1. aqueous [WOF(OH)4]²⁻, octahedral, doublet: ωB97M-V/SMD//B3LYP-D4 with no outer waters intrinsic atomic orbital partial charge on tungsten 1.91 e, IAO-derived charge of ligand F -0.73 e, mean q_IAO per OH ligand -0.59 e, partial charge of the oxo oxygen in the intrinsic atomic orbital basis -0.82 e, q_IAO(most positive H) 0.377 e, unpaired spin population on the W atom 0.94